Ba2Se3 in P-1, (001) face, 13.0 Å thick layer by hybrid DFT (HSE06) → γ_surf 0.18 J/m2
MgPt5Ag2 in I4/mmm by WC → mean density of states in a window of roughly ±0.2 eV centred on E_F 0.787 states/eV per atom
ordered YTe0.5Se0.5 in P6_3/mmc, (11-20) face, 4.1 Å thick layer by hybrid DFT (HSE06) → computed band gap 0.00 eV
ordered Sr0.5Ca1.5GeO4 in Amm2 by rigid-ion Morse (force field) → bulk elastic modulus 153 GPa
RbICl in P-1 by hybrid DFT (HSE06) → computed smallest direct gap 3.070 eV
UCuSb2 in P4/nmm, (101) surface, 7.8 Å film by DFT (r2SCAN) → E_vac − E_F 4.35 eV
ordered Hf0.5Ti0.5Ni in P2_1/m, (100) face, 4.7 Å thick layer by r²SCAN+rVV10 → computed band gap 0.00 eV
Y5N in R-3m by v2-sregTM → mean density of states in a window of roughly ±0.2 eV centred on E_F 1.075 states/eV per atom
Ti2La3N6 in I4/mmm, (101) face, 7.7 Å thick layer by hybrid DFT (HSE06) → computed band gap 0.00 eV
AlNiSc2 in P4/mmm, (110) face, 6.8 Å thick layer by HSEsol (remark: doubtful: it includes the strain energy of another functional's geometry) → γ_surf 1.57 J/m2
CaSrSi in F-43m, (110) face, 5.2 Å thick layer by DFT-PBEsol → ionization energy 2.87 eV
BiSnLa6 in P4/mmm, neutral bismuth-on-lanthanum antisite (next to 2 Bi, 8 La and 2 Sn), cell size N_atoms = 32 by DFT (LDA) → mean density of states in a window of roughly ±0.4 eV centred on E_F 1.108 states/eV per atom
InSbSnS in R3m, Hg substituting for In, 1 in 8 by r²SCAN+SOC (remark: doubtful: it includes the strain energy of another functional's geometry) → energy of substitution 0.90 eV
InAuO2 in R-3m, neutral gold self-interstitial, 28 atoms per supercell, pure elements as reference by DFT-PBEsol → E_form 2.40 eV
Sr4AsPClBr in P2/m by DFT-PBEsol → transverse elastic wave velocity in the polycrystal 2.251 km/s, Debye temperature from elastic constants 238.0 K
Li4Ge2S5O in Cm by hybrid DFT (HSE06) → direction-averaged hole mass m_h (harmonic mean) 0.849 m₀, energy relative to the composition-weighted average of Li2GeO3 and Li2GeS3 in their Imm2 forms 91.02 meV atom⁻¹
Ca5SbP2 in Fmmm by SCAN+rVV10 → mean density of states in a window of roughly ±0.4 eV centred on E_F 0.271 states/eV per atom
Sc2Se3 in P2_1/m by DFT (r2SCAN) → direction-averaged hole mass m_h (harmonic mean) 0.510 m₀
tetragonal BiOCl in P4/nmm by r²SCAN+D3(BJ) → electron band mass 0.36 m₀
Al12Ni in Im-3, (001) face, 3.7 Å thick layer by DFT (r2SCAN) → mean nearest-neighbor separation 2.634 Å, slab thickness between the outermost nuclei 2.783 Å, minimum atomic pair distance r_min 2.559 Å
RbCsGeCl3Br in Amm2 by GW (G₀W₀@PBE) → computed band gap 2.67 eV
V2O5 in P-1, substitutional rhenium impurity at the vanadium site (5-fold site), 1/8 substitution by GAM (remark: doubtful: it includes the strain energy of another functional's geometry) → energy of substitution 2.73 eV
SnNiPdZr in F-43m by hybrid DFT (HSE06) → mean density of states in a window of roughly ±0.4 eV centred on E_F 0.328 states/eV per atom
GaAuNiPt in P4mm by HSE12s → mean atomic volume 14.1 Å3/atom
Ni3Si4 in R-3m by BLYP (remark: doubtful: it includes the strain energy of another functional's geometry) → formation energy -0.16 eV/atom
VNb3As4Te4 in C2 by PET-OMat-S (machine-learned potential) → formation energy -0.44 eV/atom
Zn7Ir5Sr in C2, substitutional magnesium impurity at the zinc site (next to 4 Ir and 6 Zn), 1/14 substitution by PET-OMat-S (machine-learned potential) → energy of substitution 0.10 eV
ZnHgCdSe3 in Cm, (010) face, 10.5 Å thick layer by HISS → computed smallest direct gap 2.184 eV
Al2Cr in I4_1/amd by MACE-MPA-0 (machine-learned potential) (remark: without LO-TO splitting) → highest phonon wavenumber at q = 0 (without LO–TO splitting) 316 cm^-1
chalcopyrite In0.5Ga0.5Sb, (110) face, 6.7 Å thick layer by WC → EA 4.35 eV
ordered ScTe0.5S0.5 in P6_3/mmc, (11-20) face, 9.5 Å thick layer by v2-sregTM → E_vac − E_F 3.38 eV
ordered Bi2Te1.5Se0.5S in Cm by SCAN+rVV10 (remark: doubtful: it includes the strain energy of another functional's geometry) → energy relative to the composition-weighted average of Bi2Te2S and Bi2Se2S in their C2/m forms 2.941 meV atom⁻¹